Relaxed structures from a DFT study of the aqueous cleavage of the Si-Cl bond of Si(SiH3)3-Cl (a cluster model of silicon after a halogen's etch) by acid hydrolysis with H3O⁺; 1 further explicit water

They can include metastable forms and fragments. Learned potentials proposed many of the starting structures.

The reactants' complex (1 Cl, 14 H, 2 O and 4 Si atoms, charge +1, singlet), relaxed in B3LYP-D4 in a continuum of water:
21
pbc="F F F"
Si 1.346 -0.385 -1.677
Si 0.771 -0.83 0.556
Si 0.335 1.097 1.826
Si 2.298 -2.27 1.611
Cl -1.075 -1.923 0.486
O -3.076 0.193 -1.074
O -1.98 2.279 -1.612
H 2.614 0.388 -1.698
H 0.272 0.405 -2.331
H 1.528 -1.666 -2.406
H -0.713 1.917 1.167
H 1.587 1.888 1.937
H -0.129 0.701 3.18
H 2.437 -3.517 0.817
H 1.809 -2.601 2.974
H 3.613 -1.587 1.705
H -3.822 0.361 -0.469
H -2.472 -0.423 -0.608
H -2.527 1.196 -1.312
H -1.555 2.66 -0.822
H -1.261 2.117 -2.25

The products' complex (1 Cl, 14 H, 2 O and 4 Si atoms, charge +1, singlet), relaxed in B3LYP-D4 in a continuum of water:
21
pbc="F F F"
Si 0.764 -2.686 -0.473
Si -0.011 -0.465 -0.482
Si -1.808 -0.157 -1.97
Si 1.716 1.076 -0.886
Cl 1.708 -0.259 3.325
O -1.134 2.257 1.842
O -0.568 -0.086 1.119
H 1.225 -3.029 -1.843
H -0.334 -3.606 -0.077
H 1.893 -2.833 0.482
H -2.278 1.251 -1.915
H -2.932 -1.059 -1.605
H -1.353 -0.473 -3.348
H 2.201 0.857 -2.273
H 2.834 0.871 0.069
H 1.203 2.463 -0.753
H -0.338 2.642 2.261
H 0.731 -0.191 2.454
H -1.348 2.808 1.062
H -1.261 -0.663 1.488
H -0.909 1.28 1.523
